First-principles data

formula & space group & system & theory & remark & result \\
\hline
HfZrO4 & Pc & vacancy of O next to interstitial H, polar orthorhombic phase, Hf and Zr in alternate (001) planes, charge -2, spin 1/2, on the O site with 1 Hf and 2 Zr at a mean 2.11 Å, about C1 symmetry & DD-PBE0 on HSE06 geometries & - & spin population summed over all H atoms 0.12 electrons; spin population summed over all Hf atoms 0.02 electrons; spin population summed over all O atoms 0.21 electrons; spin population summed over all Zr atoms 0.65 electrons \\
baddeleyite-type HfO$_{2}$ & - & nearest-neighbor Si$_\text{Hf}$–H$_\text{i}$ pair, spin-1/2 center with charge 0 and roughly C1 symmetry & PBEsol on HSE06 geometries & this charge is never the stable one & spin population summed over all H atoms 0.22 electrons; spin population summed over all Hf atoms 0.04 electrons; spin population summed over all O atoms 0.39 electrons; spin population summed over all Si atoms 0.35 electrons \\
α-quartz SiO2 & P3221 & vacancy of O next to interstitial H, charge 0, spin 1/2, about C1 symmetry & DD-PBE0 on HSE06 geometries & this charge is never the stable one & spin population summed over all H atoms 0.00 electrons; spin population summed over all O atoms 0.35 electrons; spin population summed over all Si atoms 0.65 electrons \\
rutile TiO$_{2}$ & - & nearest-neighbor H$_\text{i}$–H$_\text{i}$ pair, spin-1/2 center with charge +1 and roughly C1 symmetry & r²SCAN on HSE06 geometries & this charge is never the stable one & spin population summed over all H atoms 0.00 electrons; spin population summed over all O atoms 0.01 electrons; spin population summed over all Ti atoms 0.99 electrons \\